Computed values

We ran B3LYP-D4/C-PCM with no outer waters on [Al(C9H6NO)(H2O)4]2+ in water (octahedral, singlet, ligand bound by 1 phenolic O and 1 ring N; ligand, in any protonation state: 8-hydroxyquinolinate) and found that its r(O–H) for the most positive H is 0.973 Å, its zero-point vibrational energy is 612.1 kJ/mol and its Al coordination number is 6.
When Au on In's site in bixbyite In2O3 (Ia-3) (charge +1, spin 1/2, on the In site with 6 O at a mean 2.18 Å, about Ci symmetry, nucleus: In with 6 O at 2.13 to 2.23 Å, 3.87 Å from the atom with the most spin, mean of 2 alike) is calculated with r2SCAN on HSE06 geometries (remark: this charge is never the stable one), the spin-up minus spin-down electron count in the atom's Voronoi cell is 0.002 electrons.
We ran HSE06 on an unsaturated Ge bond with Ge_2Si back-bonds near the SiO2/Si0.25Ge0.75(001) interface, Si0.25Ge0.75 being strain-free (0.5 Å into the Si0.25Ge0.75 from interface 2, total charge 0, reaction: Ge• + HF → Ge-F + H) (remark: one path at one site in one model; the released atom ends up bonded, not free; not checked against measurements) and found that its IS energy referenced to the separated reactants, neutral dangling bond and gas-phase HF is 0.03 eV, its transition-state energy, E_TS, with the bare neutral dangling bond and HF in the gas phase as the energy zero is 1.29 eV and its energy change from the isolated neutral dangling bond and gaseous HF to the final state is -0.08 eV.
When a freestanding (100)-oriented tetragonal Hf0.5Zr0.5O2 (P42/nmc) thin film with a thickness of 12 cation layers (indices based on a 3.6 × 3.6 × 5.2 Å unit cell, layered Hf/Zr ordering, bare surfaces) is calculated with one-shot HSE06 on r2SCAN+rVV10 orbitals and geometries (remark: not checked against measurements; the k-mesh can miss a band edge), the electron affinity measured from the bulk E_C to the mean of the two surface vacuum levels is 0.93 eV.
We ran HSE06 ΔSCF on r2SCAN geometries on an In atom (with a share of the trapped electrons; neighbours O at 2.04, 2.09 and 2.11 Å; nearest metal In at 2.88 Å; 1.65 Å from the defect) at an O vacancy (charge 0; the missing O was bonded to 3 In; nearest metals In at 1.6 Å, In at 1.7 Å, In at 2.0 Å and In at 3.8 Å) in amorphous oxide of In and Zn in the atomic ratio 5:1 (remark: not checked against measurements; a learned potential made the glass) and found that its indium 3d core-level binding energy minus its mean value in the film without defects is -0.06 eV.
When one impact of a neutral 50 eV Ar atom on hydroxylated monoclinic HfO2(-111), with 2.3 terminal OH, 2.3 bridging OH and 2.3 H2O per nm² (straight down the normal, aimed 1.16 Å off the H atom sitting 0.2 Å above the top and 1.18 Å off the O atom sitting 0.3 Å below the top, slab at 0 K) is calculated with r2SCAN molecular dynamics (remark: one trajectory, not a mean), the maximum depth d_max of Ar below the topmost host atom (negative above it) is 1.97 Å, the projectile–H d_min over the whole run is 1.63 Å, the projectile–Hf d_min over the whole run is 1.69 Å and the projectile–O d_min over the whole run is 1.68 Å.
When a nearest-neighbor N_{O}–B_{Si} pair in N2OSi2 (Cmc21, no. 36) (most stable configuration of each charge state) is calculated with r²SCAN (remark: not checked against measurements), the (0/1-) charge transition level above the VBM is 1.27 eV, the pressure coefficient of ε(0/-1) − E_V is 19 meV/GPa and the pressure coefficient of the (0/-1) transition level relative to the conduction band, as depth below the CBM is 48 meV/GPa.
When a lone aluminum adatom at a B step on Al(111) whose edge has cobalt in every second site is calculated with transition-state theory on RPBE with PBEsol's prefactor (remark: the same calculation in r2SCAN+rVV10 missed its lab check on barriers; the adatom is metastable, as it's lower once it enters or rearranges the surface; the clean slab's structure differs between functionals; the added element's arrangement is assumed; only a scale, as the barrier is under 3 kT), the hopping rate per path for step descent at 25 °C is 2.4e+12 s⁻¹, the hopping rate per path for step descent at 100 °C is 2.6e+12 s⁻¹, the hopping rate per path for step descent at 250 °C is 2.9e+12 s⁻¹ and the hopping rate per path for step descent at 400 °C is 3.1e+12 s⁻¹.
We ran transition-state theory with Eckart tunneling on CCSD(T)//ωB97X-D3(BJ) on the gas-phase protolysis Nb(CH3)3Cl2 + CH3OH → Nb(CH3O)(CH3)3Cl + HCl (remark: the same calculation in ωB97M-V missed its lab check on rates; its basis overbinds saddles with such heavy atoms, so the barrier is probably too low) and found that its base-10 logarithm of the limiting high-pressure rate constant k_∞ in cm³ molecule⁻¹ s⁻¹ at 100 °C is -17.2, its base-10 logarithm of the limiting high-pressure rate constant k_∞ in cm³ molecule⁻¹ s⁻¹ at 200 °C is -16.6, its base-10 logarithm of the limiting high-pressure rate constant k_∞ in cm³ molecule⁻¹ s⁻¹ at 300 °C is -16.1 and its base-10 logarithm of the limiting high-pressure rate constant k_∞ in cm³ molecule⁻¹ s⁻¹ at 400 °C is -15.7.
When adsorbed SiIOH splitting into adsorbed OH and SiI on tetragonal MoSi2(110) with Mo/Si termination is calculated with RPBE//rev-vdW-DF2, the activation barrier relative to the adsorbed reactant is 1.20 eV.
We ran r2SCAN ΔSCF on HSE06 geometries on an O atom (bonded to 1 H at 0.97 Å, 1 Ga at 1.95 Å and 2 Zn at 2.02 to 2.10 Å; bonded to the added H; 2.4 Å into the amorphous InGa3Zn2O8 from the interface) at W on Ga's site with added H (charge +4; 2.5 Å into the amorphous InGa3Zn2O8 from the interface) in a stack of amorphous Al2O3/amorphous InGa3Zn2O8 heterostructure (remark: atoms' shifts narrowly missed their lab check; one small model of the interface; includes a wider rearrangement of the stack; an unsure alignment; a lower structure may be missing) and found that its O 1s BE shift vs. the same atom without the defect is 3.17 eV.
We ran r2SCAN+rVV10//rev-vdW-DF2 on the reaction AlH3(N(CH3)3)* → AlH3* + N(CH3)3* on Al-terminated RuAl(100) precovered with 2.5 Me-amd per nm² (1.61 nm² cell, Me-amd: N,N'-dimethylacetamidinate) (remark: the same calculation in rev-vdW-DF2 missed its lab check on clean surfaces' barriers; only an estimate, as no saddle converged) and found that its activation barrier relative to the adsorbed reactant is 0.65 eV.
When NH3-promoted Si–N hydrolysis of the silicon nitride model cluster Si(NH2)(OH)2-NH2 in water (3 additional explicit water molecules, 1 M etchant, associative mechanism) is calculated with PBE0-D3(BJ)/SMD//B3LYP-D4 (remark: this method missed its lab check; in ωB97M-V/SMD it lies below a neighboring minimum, so is no barrier from that side), the relative free energy of the second transition structure (H transfer) at 25 °C, with the sum of the isolated reactants set to zero is 10.2 kJ/mol.
We ran DD-PBE0 on HSE06 geometries on a nearest-neighbor V_{O}–Ge_{Zr} pair in monoclinic O2Zr (charge -1, spin 1/2, on the O site with 3 Zr at a mean 2.09 Å, about C1 symmetry, nucleus: Zr with 6 O at 2.04 to 2.28 Å, 2.89 Å from the atom with the most spin) (remark: the sign means little, as η is near 1) and found that its quadrupole interaction constant eQV_zz/h for zirconium-91 is 40.0 MHz.
When SiH4(ads) → SiH3(ads) + H(ads) on acetylacetonate-covered Mo(110) (1.7 ligands/nm²) (1.75 nm² cell, acac: acetylacetonate) is calculated with RPBE//rev-vdW-DF2 (remark: an adsorbed state may be short-lived; the search may have missed a lower arrangement of the layer; no saddle, as the path falls straight to the products; the top lies below the separated reactants or products), the ΔE from the separately adsorbed products to the top of the proposed path is 0.66 eV.
We ran harmonic transition-state theory on RPBE//rev-vdW-DF2 on the conversion of adsorbed PtF6 and adsorbed aluminum into adsorbed PtF5 and adsorbed AlF on Pt(111) (remark: no saddle was found on the path) and found that its log10 of the reverse rate constant in s⁻¹ at 300 °C, per site at unit coverages is -14.1.